DFT results

With r2SCAN, we obtain for Hf2TaC2 (space group C2/c) a CIELAB lightness of 72, an a* value of 2, a CIELAB yellow-blue coordinate b* of 2 and a chroma (C*_ab) of 3.

With r2SCAN, we obtain for V6Mo5As (space group Immm) a CIELAB lightness of 81, an a* value of 2, a CIELAB yellow-blue coordinate b* of 0.00 and a chroma (C*_ab) of 2.

Calculations on LaMgPd2Ga (space group I-4m2) with r2SCAN yield a CIELAB lightness of 80, an a* value of 3, a CIELAB yellow-blue coordinate b* of 15 and a chroma (C*_ab) of 15.

With r2SCAN, we obtain for Sc5Al2Sb (space group I4/mcm) a CIELAB lightness of 74, an a* value of 3, a CIELAB yellow-blue coordinate b* of 7 and a chroma (C*_ab) of 7.

Calculations on YAg2GeSe4 (space group Cm) with r2SCAN yield a CIELAB lightness of 62, an a* value of -3, a CIELAB yellow-blue coordinate b* of -8 and a chroma (C*_ab) of 9.

Calculations on TmTc2 (space group P63/mmc) with r2SCAN yield a CIELAB lightness of 83, an a* value of 1, a CIELAB yellow-blue coordinate b* of 2 and a chroma (C*_ab) of 2.

With r2SCAN, we obtain for ScZr2Ni4Ge2Si2 (space group Immm) a CIELAB lightness of 75, an a* value of 0.00, a CIELAB yellow-blue coordinate b* of -1 and a chroma (C*_ab) of 1.

Calculations on Pd3Au2Bi2 (space group C2/m) with r2SCAN yield a CIELAB lightness of 81, an a* value of 0.00, a CIELAB yellow-blue coordinate b* of 1 and a chroma (C*_ab) of 1.

With r2SCAN, we obtain for La2Pd4Al3Si (space group P-4m2) a CIELAB lightness of 80, an a* value of 0.00, a CIELAB yellow-blue coordinate b* of 8 and a chroma (C*_ab) of 8.

With r2SCAN, we obtain for TiCu4ZnGa2 (space group P4/mmm) a CIELAB lightness of 81, an a* value of 0.00, a CIELAB yellow-blue coordinate b* of 3 and a chroma (C*_ab) of 3.

Calculations on HfCu2Ga3 (space group Cmmm) with r2SCAN yield a CIELAB lightness of 79, an a* value of -1, a CIELAB yellow-blue coordinate b* of 2 and a chroma (C*_ab) of 2.

Calculations on SnGeSe3 (space group P-31m) with r²SCAN+rVV10 yield a CIELAB lightness of 66, an a* value of 0.00, a CIELAB yellow-blue coordinate b* of 1 and a chroma (C*_ab) of 1.

Calculations on ordered YPd2In0.5Ga1.5 (space group P-4m2) with r2SCAN yield a CIELAB lightness of 79, an a* value of 5, a CIELAB yellow-blue coordinate b* of 16 and a chroma (C*_ab) of 17.

With r2SCAN, we obtain for ScCu2In (space group P63/mmc) a CIELAB lightness of 73, an a* value of -1, a CIELAB yellow-blue coordinate b* of 1 and a chroma (C*_ab) of 1.

Calculations on tin monosulfide (SnS) (space group Amm2) with r²SCAN+rVV10 yield a CIELAB lightness of 73, an a* value of -1, a CIELAB yellow-blue coordinate b* of 0.00 and a chroma (C*_ab) of 1.

With r2SCAN, we obtain for ZrAsP (space group Pnma) a CIELAB lightness of 75, an a* value of 1, a CIELAB yellow-blue coordinate b* of -4 and a chroma (C*_ab) of 4.